GGA-PBEsol predicts that Li17Sr2 (R-3m) has a ΔEf of 0.01 eV atom⁻¹.
GGA-PBE gives ReOsB4 (Pmma) a ΔEf of -0.35 eV atom⁻¹.
r²SCAN+U gives Li2VIO7 (P-1) a ΔEf of -1.55 eV atom⁻¹.
r²SCAN+rVV10 gives Rb2Tl8S5 (I422) a ΔEf of -0.58 eV atom⁻¹.
r²SCAN gives LiCdRe3N6 (R3) a ΔEf of -0.27 eV atom⁻¹.
GGA-PBE gives ErPdTl (P-62m) a ΔEf of -0.64 eV atom⁻¹.
r²SCAN gives Sc2Pt2In (Immm) a ΔEf of -1.07 eV atom⁻¹.
r²SCAN+U predicts that BaNi2Ge2O8 (P-1) has a ΔEf of -1.76 eV atom⁻¹.
r²SCAN gives ThOs2Ge2 (P4/nmm) a ΔEf of -0.41 eV atom⁻¹.
r²SCAN predicts that MgNi4Ga3 (Im-3m) has a ΔEf of -0.34 eV atom⁻¹.
r²SCAN predicts that Si6P3H11 (P1) has a ΔEf of -0.03 eV atom⁻¹.
r²SCAN predicts that Sc2Nb2C3S (P6_3/mmc) has a ΔEf of -1.12 eV atom⁻¹.